Computed values

Crystal	Space group	Case	Theory	Lattice parameter a [Å]	b lattice parameter [Å]	c lattice constant [Å]	Crystallographic density D$_{x}$ [g cm⁻³]	Average distance from each atom to its closest neighbor [Å]
Hf$_{5}$C$_{3}$Si$_{2}$	C2/m	under an applied pressure of 3 GPa	DFT-LDA	5.567	3.215	15.83	11.62	2.332